| compound | space group | case | theory | remark | surface energy [J/m²] |
|---|---|---|---|---|---|
| hexagonal SnKAs (10$\bar{1}$0) surface | P6$_3$mc, #186 | film thickness 7.1 Å | GGA-PBEsol | - | 0.55 |
| trigonal TiTa$_2$C$_3$ (10$\bar{1}$0) surface | P$\bar{3}$m1, #164 | film thickness 8.1 Å | GGA-PBE | doubtful: it includes the strain energy of another functional's geometry | 3.74 |
| tetragonal NbAs (niobium arsenide) | I4$_1$md, #109 | (100) face, film thickness 6.9 Å | PET-OMat-S (machine-learned potential) | - | 2.13 |
| NbMo5 | Cmmm | (010) surface, 8.9 Å film | GGA-PBEsol | - | 3.00 |
| tetragonal Ru$_2$HfSc (110) surface | P4/mmm, #123 | film thickness 6.8 Å | GGA-PBE | - | 2.21 |
| hexagonal GaHf (11$\bar{2}$0) surface | P$\bar{6}$m2, #187 | film thickness 7.8 Å | r²SCAN | doubtful: it includes the strain energy of another functional's geometry | 1.42 |
| monoclinic Al$_2$B$_3$N$_5$ (100) surface | C2, #5 | film thickness 6.3 Å | GGA-PBE | doubtful: it includes the strain energy of another functional's geometry | 2.23 |
| beta-AlGaO$_3$ (100) surface | - | film thickness 11.7 Å | GGA-PBEsol | - | 0.77 |
| chalcopyrite copper gallium telluride (110) surface | - | film thickness 6.4 Å | SevenNet-0+D3(BJ) (machine-learned potential) | - | 0.47 |
| rhombohedral Ga$_2$Li$_3$ (10$\bar{1}$1) surface | R$\bar{3}$m, #166 | film thickness 10.9 Å | DFT-LDA | doubtful: it includes the strain energy of another functional's geometry | 0.92 |
| RuNbO4 | Cmmm | (010) surface, 9.9 Å film | GGA-PBEsol | - | 0.82 |
| monoclinic Pb$_2$O$_3$ (lead sesquioxide) | P2$_1$/c, #14 | (010) face, film thickness 8.6 Å | r²SCAN | doubtful: it includes the strain energy of another functional's geometry | 0.76 |
| hexagonal MoHfN$_2$ (11$\bar{2}$0) surface | P$\bar{6}$m2, #187 | film thickness 7.4 Å | GGA-PBEsol | - | 1.77 |
| hexagonal InMg$_5$ (10$\bar{1}$0) surface | P$\bar{6}$2m, #189 | film thickness 19.2 Å | r²SCAN | doubtful: it includes the strain energy of another functional's geometry | 0.79 |
| tetragonal MoNb (110) surface | I4$_1$/amd, #141 | film thickness 9.0 Å | optB88-vdW | doubtful: it includes the strain energy of another functional's geometry | 2.62 |
| WTaSi4 | Cmmm | (100) surface, 9.2 Å film | GGA-PBE | - | 2.22 |
| AlCu | P-6m2 | (11-20) surface, 9.8 Å film | EAM (force field) | - | 1.45 |
| PdNiGe2 | Pmn21 | (100) surface, 7.1 Å film | MS2 | doubtful: it includes the strain energy of another functional's geometry | 1.53 |
| RuCuAl2 | Cmme | (110) surface, 6.4 Å film | r²SCAN | doubtful: it includes the strain energy of another functional's geometry | 1.80 |
| tetragonal NiCuBaAs$_2$ (100) surface | I$\bar{4}$m2, #119 | film thickness 8.4 Å | PET-OMat-S (machine-learned potential) | - | 0.51 |
| ilmenite-type magnesium metastannate (0001) surface | - | film thickness 4.6 Å | rigid-ion Morse (force field) | - | 0.92 |
| rhombohedral ordered Mg$_{0.5}$Cd$_{0.5}$Se (11$\bar{2}$0) surface | R3m, #160 | film thickness 4.3 Å | MACE-MPA-0+D3(BJ) (machine-learned potential) | - | 0.47 |
| tetragonal ordered Mg$_{0.5}$Zn$_{0.5}$O (110) surface | P4/mmm, #123 | film thickness 8.5 Å | MACE-MPA-0 (machine-learned potential) | - | 0.68 |
| Lu2YN3 | Immm | (010) surface, 9.6 Å film | r²SCAN | - | 1.25 |